Simulation summary

Calculations on ordered CuS0.5Te0.5 (I-42d) with r2SCAN meta-GGA yield an electronic density of states near the Fermi level (within about 0.2 eV) of 0.677 states/eV per atom.
Calculations on InSnBi(100) surface (I4mm) (7.2 Å film) with DFT (PBEsol) (remark: doubtful) yield an electronic density of states near the Fermi level (within about 0.2 eV) of 0.426 states/eV per atom.
Calculations on a (11-20) slab of Mg2LaZn2Sn2 (about 9 Å thick (on the ordered crystal's own axes), with In for the outermost Mg) with r2SCAN meta-GGA yield an electronic density of states near the Fermi level (within about 0.2 eV) of 0.294 states/eV per atom.
Calculations on TiV2WN2(010) surface (Imm2) (6.3 Å film) with HSE06 hybrid DFT yield an electronic density of states near the Fermi level (within about 0.2 eV) of 0.470 states/eV per atom.
Calculations on FePt4Zn(110) surface (P4/mmm) (5.8 Å film) with HSE06 hybrid DFT yield an electronic density of states near the Fermi level (within about 0.2 eV) of 0.407 states/eV per atom, a DOS spin polarization near EF of -18.23 % and a largest atomic spin magnetic moment of 3.772 Bohr magnetons.
Calculations on Pt2NiGe4(11-20) surface (R-3m) (9.8 Å film) with SOGGA yield an electronic density of states near the Fermi level (within about 0.2 eV) of 0.466 states/eV per atom.
Calculations on Cu3Si(0001) surface (P6_3/mmc) (4.1 Å film) with DFT-LDA (remark: doubtful) yield an electronic density of states near the Fermi level (within about 0.2 eV) of 0.413 states/eV per atom.
With BEEF-vdW, we obtain for Y2IrIn(110) surface (P4/mmm) (9.7 Å film) an electronic density of states near the Fermi level (within about 0.2 eV) of 0.681 states/eV per atom.
With DFT (PBEsol), we obtain for LaRhNiP2 (P4/nmm) an electronic density of states near the Fermi level (within about 0.2 eV) of 0.341 states/eV per atom, a G_VRH of 89.72 GPa, a polycrystalline Young's modulus (Hill) of 226.9 GPa, an elastic stiffness c11 of 253.5 GPa, an elastic stiffness c12 of 114.8 GPa and an elastic stiffness c13 of 112.5 GPa.
Calculations on Mg5Zn(110) surface (P4/mmm) (11.2 Å film) with DFT-LDA yield an electronic density of states near the Fermi level (within about 0.2 eV) of 0.519 states/eV per atom.
Calculations on TaMoSe4 (Pm) with DFT-LDA yield an electronic density of states near the Fermi level (within about 0.2 eV) of 0.564 states/eV per atom.
With HSEsol, we obtain for MgYAu2Zn2(11-20) surface (P-3m1) (6.7 Å film) an electronic density of states near the Fermi level (within about 0.2 eV) of 0.542 states/eV per atom.
Calculations on Ir8Pd(110) surface (I4/mmm) (11.5 Å film) with r2SCAN meta-GGA yield an electronic density of states near the Fermi level (within about 0.2 eV) of 1.119 states/eV per atom.
Calculations on TiW(110) surface (Cmme) (7.7 Å film) with r2SCAN meta-GGA yield an electronic density of states near the Fermi level (within about 0.2 eV) of 1.159 states/eV per atom.
With OFR2, we obtain for WCr(001) surface (Imma) (17.0 Å film) an electronic density of states near the Fermi level (within about 0.2 eV) of 0.703 states/eV per atom.
With DFT (PBEsol), we obtain for Ag4Zn5 (I4/mmm) an electronic density of states near the Fermi level (within about 0.2 eV) of 0.243 states/eV per atom, an elastic stiffness c11 of 182.4 GPa, an elastic stiffness c12 of 59.60 GPa, an elastic stiffness c13 of 96.29 GPa, an elastic stiffness c33 of 126.6 GPa and an elastic stiffness c44 of 43.17 GPa.